Calculated properties

Q: What does MACE-MPA-0 (machine-learned potential) give for an Al-for-Mn substitution (Al_Mn) in tetragonal Cr₂MnS₄ in I4₁/amd (1 in 4)?
A: The energy of substitution is -0.97 eV.

Q: What does PBE give for hexagonal MoZrN₂ in P6̄m2?
A: The unit cell dimension a is 3.004 Å, the lattice parameter c is 5.650 Å, the calculated density is 8.090 g/cm^3, the mean NN distance is 2.199 Å and the minimum atomic pair distance r_min is 2.159 Å.